Within HSE06, Y<sub>4</sub>AsP<sub>2</sub>Se (P2/m, monoclinic) (remark: without LO-TO splitting) is found to have a maximum zone-center phonon frequency (no LO-TO splitting) of 308 cm⁻¹.